First-principles data

Compound	Space group	Theory	Remark	Result
Cu₂SiSe₃	Cc	r²SCAN+D4	-	compression modulus 75 GPa
Hf3PtN	Cmcm	DFT-r2SCAN	without scattering by electrons; metallic, and in good metals electrons carry most of the heat; the lattice part leaves out scattering by electrons, so may be too high	κL along a at 300 K (BTE, r2SCAN) 7.00 W/mK; κL along b at 300 K (r2SCAN, phonon BTE) 4.16 W/mK; phonon thermal conductivity along the c axis at 300 K from r2SCAN Boltzmann transport calculations 6.44 W/mK; Tr(κL)/3 of the isotopically pure material at 300 K (BTE, r2SCAN functional) 5.93 W/mK; lattice contribution to the thermal conductivity at 300 K, maximized over direction (Boltzmann equation, r2SCAN functional) 7.00 W/mK
rubidium trifluoromethoxide	P2₁/c	the Bethe-Salpeter equation for an X-ray absorption spectrum (on r²SCAN's bands)	-	BSE absorption cross-section at the first C K-edge peak 21.1 Mb
germanium(IV) sulfate	C2/c	DFT-r2SCAN	-	r2SCAN-calculated ε_inf 2.50
Co₄ZrHo	F4̄3m	DFT-r2SCAN	-	formation energy from the elements -0.16 eV/atom
PbTi2O6	C2/m	HSEsol	-	net magnetic moment μ 0.00 Bohr magnetons per atom
Pt₂Ni₃B₂	C2/c	r²SCAN, for the best-conducting or the mean polarisation	above a zero of ε1 at 2.40 eV that is too damped to count	energy of the lowest-lying plasmon mode for the most conducting or the mean polarization 19.07 eV
ZrHf₂NaN₄	R3m	DFT-r2SCAN	-	G 107 GPa; elastic modulus 263 GPa
MnMgPF	P4/nmm	DFT-r2SCAN	-	maximum magnetic moment on an individual atom 3.39 μB; saturation magnetisation μ_0M_s 0.00 T; energy change from FM to the most stable non-FM ordering -323 meV per magnetic atom
cubic spinel cobalt ferrite	-	r²SCAN+U	-	calculated minimum direct band gap 1.78 eV
Na2ZnSnO4	Pc	r²SCAN+rVV10	-	mass density 4.27 g/cm^3; energy relative to competing phases 142 meV/atom; atomisation energy per atom 4.11 eV/atom
Zn₃K₂GeP₄	Cm	r²SCAN+rVV10	-	cell volume per atom 21.6 Å^3/atom